attack by HF(aq) on the SiON model cluster Si(NH₂)(OH)₂-OSiH₃ with rupture of the Si–O bond, explicit solvation by 3 further H2O, 1 mol dm⁻³ etchant, associative mechanism as an alternative to the lowest route found
functional: r2SCAN-D4/SMD//B3LYP-D4
remark: this method missed its lab check
largest free energy barrier at 25 °C measured from the reactants or any preceding minimum: 80.7 kJ/mol

ZrO₂ in the polar orthorhombic phase (space group Pca2_1, No. 29) with uncompensated V_O on 3.12% of O sites, epitaxial (111) film, in-plane biaxial strain of 0%, Zr₃₂O₆₂ supercell
functional: r2SCAN+rVV10
average dynamical charge of Zr, Born (transverse): 5.29 e
average dynamical charge of O, Born (transverse): -2.73 e

pristine p(2×2)-reconstructed Si(100) with buckled dimers, surface Si atom (bonded to 3 Si, and to S of the adsorbate; 0.5 Å below the adsorbate-free surface's top heavy atom) beside intact adsorbed MeSH, areal coverage of 0.85 per square nanometer
functional: r2SCAN+rVV10
remark: at best metastable, as a reacted form is lower
length of the shortest silicon–silicon bond: 2.36 Å
d_max(Si–Si): 2.41 Å
interatomic distance of the Si-S bond (substrate to adsorbate): 2.31 Å

Chevrel phase InMo6Se8 (R-3), r2SCAN structure
functional: DFT (r2SCAN)
v_F (Fermi-surface average): 1.74 ×10⁵ m/s

amorphous oxide of Ga and Zn in the atomic ratio 5:1, Ga atom (neighbours O at 1.82, 1.84, 1.89 and 1.90 Å; nearest metal Ga at 2.80 Å; 6.34 Å from the defect) at an O vacancy holding one H (charge 0; as H on metal; the missing O was bonded to 2 Ga and 2 Zn; nearest metals Zn at 1.8 Å, Ga at 1.9 Å, Zn at 2.2 Å, Ga at 2.3 Å and Ga at 3.2 Å)
functional: DFT (r2SCAN)
remark: not checked against measurements; a learned potential made the glass; this method's Ga and In couplings were 30 to 70% too small in two measured radicals; the isotropic part lacks core polarization; this form is never the stable one in HSE06
isotropic ⁶⁹Ga hyperfine interaction A_iso: 36.1 MHz
⁶⁹Ga hyperfine tensor eigenvalue closest to zero: 33.8 MHz
principal ⁶⁹Ga HFCC (middle in magnitude): 34.1 MHz
largest-magnitude principal value of the ⁶⁹Ga hyperfine tensor: 40.5 MHz

gaseous Nb(SH)4, name: tetrakis(sulfanyl)niobium
functional: r2SCAN-D4//ωB97X-D3(BJ)
remark: not checked against measurements
first vertical ionization energy: 7.61 eV
adiabatic IP: 7.20 eV
EA_vert: 1.35 eV

single gas-phase pair of neutral Sr and Te atoms, lowest state found, referenced to the free atoms
functional: scalar-relativistic LDA
remark: not checked against measurements
interatomic potential energy U(r) at r = 2.2 Å: -0.539 eV
interatomic potential energy U(r) at r = 2.4 Å: -2.569 eV
interatomic potential energy U(r) at r = 2.6 Å: -3.373 eV

organosilicate glass (SiCOH) with one methyl group to three Si (modelled as Si30C10O55H30), one CO2 molecule, at one cell's bottleneck, in a ring of 11 Si and 11 O atoms, centred 1.64 Å from the nearest atom of the undisturbed glass, closest contact O to H 2.38 Å
functional: transition-state theory on r2SCAN+rVV10
remark: not checked against measurements; the glass is a bond-switching model; may hold only below about 10^5 Pa; uncertain by an order of magnitude or more; a real film may be far more permeable
decadic logarithm of the gas permeability coefficient in mol·m⁻¹·s⁻¹·Pa⁻¹ for that cell at infinite dilution and 25 °C: -19.4

monoclinic ZrO₂(-111) hydroxylated to 4.5 bridged OH groups/nm², O atom (in C9H17N2O3Zr; bonded to 2 O) of the adsorbed product of the step O-Zr(C5H5)(NMe2)2* + O3 → O-Zr(NMe2)2(C5H5O3)* (earlier: ZrCp(NMe2)3 binds at O-H and loses NMe2 as HNMe2), areal coverage of 0.75 per square nanometer
functional: HSE06 ΔSCF on r2SCAN+rVV10 geometries
remark: not checked against measurements; the product may have lower forms; less sure, as electrons probably drifted into a level that the hole pulls down
core-level O 1s binding-energy shift (relative to O bonded to 2 O in gaseous O3): -8.15 eV

gaseous AsO2, name: arsenic dioxide
functional: binary-encounter-Bethe (BEB) theory on Hartree-Fock orbitals with an ωB97M-V threshold
remark: not checked against measurements; its ionization threshold is unsure
total electron-impact ionization cross section at 12 eV: 0.0243 Å²
total electron-impact ionization cross section at 15 eV: 0.376 Å²
total electron-impact ionization cross section at 20 eV: 1.38 Å²
total electron-impact ionization cross section at 30 eV: 3.14 Å²
total electron-impact ionization cross section at 50 eV: 4.78 Å²
total electron-impact ionization cross section at 70 eV: 5.33 Å²

CCCCC adsorbed on the Ir(211) surface
functional: rev-vdW-DF2
remark: this method missed its lab check
formation energy referenced to gas-phase CH₄ and H₂: 7.60 eV

α-Al₂O₃(0001), hydroxylated, 15.3 bridging OH groups/nm², reaction O-H* + O-WF5* → (O)2WF4* + HF (later ligand exchange; following O-H* + WF6 → O-WF5* + HF; the grafted W is bonded to one O of the surface), 1.37 nm² surface cell
functional: transition-state theory on rev-vdW-DF2//r2SCAN+rVV10
remark: r2SCAN+rVV10 missed its lab check on barriers
log10 of the rate constant in s⁻¹ at 100 °C: -4.9
log10 of the rate constant in s⁻¹ at 200 °C: -1.5
log10 of the rate constant in s⁻¹ at 300 °C: 0.7
log10 of the rate constant in s⁻¹ at 400 °C: 2.3

bare Mo(110), ordered monolayer of the sulfonic acid C12H26O3S (R-SO3H → RSO3* + ½ H2, R = dodecyl), 4.09 molecules per nm², 2 per cell
functional: rev-vdW-DF2
remark: this kind of calculation missed its lab check; such changes were mostly too negative
Φ_coated − Φ_uncoated: -2.88 eV

F2 adsorbed on hydroxylated rutile SnO2(110), with 4.7 terminal OH and 4.7 bridging OH per nm², coverage 0.78 per nm², intact
functional: ωB97M-V//r2SCAN+rVV10
remark: not checked against measurements; depends on the slab's thickness; at best metastable, as a reacted form is lower in r2SCAN+rVV10
adsorption energy, defined as E(adsorbate/surface) − E(surface) − E(free adsorbate): 0.09 eV

amorphous SiO₂ with an OH coverage of 4.1 nm⁻², etch step (*O)3SiF + HF(g) + HF(g) → (*O)2SiF2 + *OH + HF(g) (HF breaking the Si-O back bond, with a second HF as the proton's relay), bonded neighbors of one Si in the initial state: F (1.56 Å), O (1.61 Å), O (1.62 Å), O (1.63 Å), lateral cell area 1.45 nm²
functional: r2SCAN+rVV10
remark: one patch of a glass that a learned potential made; one site of one small amorphous model; the surface is metastable, as it has a lower form
lower bound for the TS imaginary mode (magnitude): 688 cm⁻¹

single gas-phase pair of neutral Pt and Bi atoms, lowest-energy state found, zero impact parameter, as a function of c.m. collision energy
functional: scalar-relativistic LDA
remark: not checked against measurements; lacks spin-orbit coupling, which matters here
internuclear separation at closest approach for E = 1 eV: 1.910 Å
internuclear separation at closest approach for E = 3 eV: 1.858 Å
internuclear separation at closest approach for E = 10 eV: 1.735 Å
internuclear separation at closest approach for E = 30 eV: 1.558 Å
internuclear separation at closest approach for E = 100 eV: 1.308 Å

single K atom adsorbed on a suspended 2H-MoS₂ monolayer
functional: r2SCAN+rVV10
remark: depends on the cell's size; not checked against measurements
zero-charge defect formation energy, bcc potassium metal reservoir: -1.15 eV

interstitial O in a stack of amorphous Al₂O₃ between W(110) electrodes with 6.2 more O per nm², interface 1, 3.3 Å on the electrode side, density per area 8.8×10¹³ cm⁻²
functional: hybrid DFT (HSE06)
remark: one site in one model
Bader charge of the O atom: -1.36 e

anatase TiO2 with 1 In for Ti and 1 Sb for Ti in 8 formula units, lowest arrangement found, stress-free, space group P1
functional: r2SCAN+rVV10
remark: not checked against measurements
mean Ti–X distance (X = bonded atom): 1.948 Å
effective number of neighbours coordinating titanium: 5.8
mean In–X distance (X = bonded atom): 2.115 Å
effective number of neighbours coordinating indium: 5.9
mean Sb–X distance (X = bonded atom): 1.974 Å
effective number of neighbours coordinating antimony: 6

amorphous Cu80O20, melt-quenched
functional: DFT-PBEsol
remark: a learned potential made the glass
total DOS per atom at the Fermi energy: 0.28 states/(eV atom)

gaseous Bi(vinyl), name: vinylbismuth
functional: binary-encounter-Bethe (BEB) theory on Hartree-Fock orbitals with an ωB97M-V threshold
remark: not checked against measurements
total electron-impact ionization cross section at 8 eV: 0.125 Å²
total electron-impact ionization cross section at 10 eV: 0.888 Å²
total electron-impact ionization cross section at 12 eV: 2.01 Å²
total electron-impact ionization cross section at 15 eV: 3.60 Å²
total electron-impact ionization cross section at 20 eV: 5.78 Å²
total electron-impact ionization cross section at 30 eV: 8.49 Å²

Sr-doped antipolar orthorhombic Pbca HfO₂ with 3.12% Sr on the cation sites and 1.56% charge-compensating O vacancies on the O sites, in-plane lattice fixed to the polar phase's (111) plane at -3% biaxial strain, most stable orientation of this phase, one Hf₃₁SrO₆₃ special quasirandom structure
functional: DFT (LDA)
remark: not checked against measurements
shortest pseudocubic lattice parameter: 4.909 Å
middle pseudocubic lattice parameter: 4.980 Å
longest pseudocubic lattice parameter: 5.128 Å

IGZO (InGaZnO₄) (#10), technetium atom occupying a gallium lattice site, Ga and Zn ordered in rows, charge +2, spin 1, about Cs symmetry, nucleus: Tc with 5 O at 1.78 to 2.10 Å, part of the defect and with the most spin
functional: PBEsol on HSE06 geometries
remark: transition-metal guests' couplings missed their lab check; the orbital term is left out, and may be large
isotropic ⁹⁹Tc hyperfine coupling a: -214 MHz
axial ⁹⁹Tc hyperfine coupling b (A∥ = a + 2b): 60.2 MHz

gas-phase dissociative ionization e⁻ + AlMe(NCO) → Al(NCO)⁺ + CH3 + 2 e⁻
functional: r2SCAN-D4//ωB97X-D3(BJ)
remark: not checked against measurements
thermodynamic energy threshold E_thr at 0 K: 10.50 eV

single Mn atom adsorbed at a close-packed step of Cu(100)
functional: transition-state theory on r2SCAN+rVV10
remark: this method missed its lab check on barriers
hopping rate per path for step descent at 25 °C: 5.0 s⁻¹
hopping rate per path for step descent at 100 °C: 1200 s⁻¹
hopping rate per path for step descent at 250 °C: 660000 s⁻¹
hopping rate per path for step descent at 400 °C: 2.1e+07 s⁻¹

Ni(CH₃N(CH₃)CHCH(CH₃)O)(dmap) + H₂ product channel of the gas-phase Ni(dmap)2 + H reaction, dmap: 1-dimethylamino-2-propoxide
functional: transition-state theory with Eckart tunneling on PW6B95-D3(BJ)//ωB97X-D3(BJ)
remark: not checked against measurements; spin-contaminated
log10 of the high-pressure-limit rate constant (cm³ molecule⁻¹ s⁻¹) at 100 °C: -12.9
log10 of the high-pressure-limit rate constant (cm³ molecule⁻¹ s⁻¹) at 200 °C: -12.4
log10 of the high-pressure-limit rate constant (cm³ molecule⁻¹ s⁻¹) at 300 °C: -12.0
log10 of the high-pressure-limit rate constant (cm³ molecule⁻¹ s⁻¹) at 400 °C: -11.7

polar orthorhombic Hf₀.₅Zr₀.₅O₂ (space group 29) with a cation-site Ce fraction of 6.25%, Hf₁₅Zr₁₅Ce₂O₆₄ SQS (one configuration), (111) film, in-plane strain -1% biaxial, single domain, long axis labelled 1, polarization axis labelled 3 with its sense taken from the fluorite parent
functional: DFT-PBEsol
remark: not checked against measurements
effective thin-film piezoelectric coefficient d33,f (substrate-clamped, along the surface normal): -3.03 pm/V

initially bare Pt(111), after adsorbing 7.5 O per nm², 0.80 nm² cell
functional: r2SCAN+rVV10
remark: a rebuilt layer, which a real surface needn't reach; from a provisional projection; r2SCAN+rVV10's magnetism here may be an artefact
average O–Pt ICOHP of added O bonded to 3 Pt: -3.43 eV
average O–Pt ICOBI of added O atoms coordinated to 3 Pt: 0.44

gaseous NCl3
functional: PBE0-D3(BJ)
N-Cl bond length (central atom to ligand): 1.745 Å
intrinsic atomic orbital charge on the central N: -0.28 e
net Bader charge on the N center: -0.26 e

Cl_O defect in a-Ga-Zn-O (Ga/Zn = 2/1), O site originally coordinated by three Ga atoms at 1.87, 1.90 and 1.94 Å
functional: DFT (r2SCAN)
remark: a learned potential made the glass; not checked against measurements; one site in one model
O vacancy filling energy relative to ½Cl₂ (q = 0 empty, q = +1 filled, E_F at the CBM, negative if exothermic): -1.66 eV
O vacancy filling energy relative to ½Cl₂ (q = +2 empty, q = +1 filled, E_F at the CBM, negative if exothermic): -2.45 eV

Al-for-Ti substitution in a monoclinic HfO₂(001) stack with TiN(111) electrodes on both sides, first atomic layer on the electrode side of interface 1, site bound to 1 Hf, 3 N and 1 O, 6.3×10¹³ defects/cm²
functional: DFT-PBEsol
remark: one site in one model; the oxide holds a little charge at the Fermi level; only its sign was checked against measurements
ΔΦ_B,n (> 0 when the effective work function increases): -0.01 eV

a-Si₃N₄ with 4.3 NH₂/nm² and 4.3 NH/nm², reaction Ru(tmm)(CO)3 → Ru(tmm)(CO)2* + CO (Ru(tmm)(CO)3 = tricarbonyl(trimethylenemethane)ruthenium) at a full inhibitor layer of benzenethiol (bound by PhSH + NH2* → C6H5S* + NH3; 3.4 per nm²), supercell area 1.16 nm², p_gas = 10 Pa
functional: transition-state theory on ωB97M-V//r2SCAN+rVV10
remark: not checked against measurements; a higher saddle may lie on the way; from a constrained structure, not a true saddle; its edge-sharing tetrahedra may be unusually reactive; one patch of a glass that a learned potential made; the slab has a lower form; with estimated vibrations
log10(net TOF / s⁻¹) at 150 °C, without competing reactions: -28.3
log10(net TOF / s⁻¹) at 250 °C, without competing reactions: -23.0
log10(net TOF / s⁻¹) at 350 °C, without competing reactions: -19.3